Simulation summary

Compound; Space group; Case; Theory; Remark; Average electron effective mass [m₀]
tetragonal BeZnS2; P-4m2; +1% uniaxial strain along [100], other dimensions held; DFT (PBE); doubtful; 0.38